DFT results

Q: What does transition-state theory on rev-vdW-DF2//r2SCAN+rVV10 (no better than guessing on published processes) give for the initial uptake of MoO2Cl2 after the inhibitor butylphosphonic acid (100 Pa; a layer with a one-molecule gap in each cell wherever it stays) on uncovered Mo(110) compared with hydroxyl-covered monoclinic ZrO2(-111), bridging OH density 4.5 nm⁻² (precursor at 10 Pa) (remark: this method missed its lab check on sticking probabilities; first steps on ideal surfaces, not a film's selectivity; this approach missed its lab check on selectivity; uptake on ZrO2 is rough)?
A: The log10 of the relative uptake rate on Mo(110) versus ZrO2 at 250 °C is -2.5.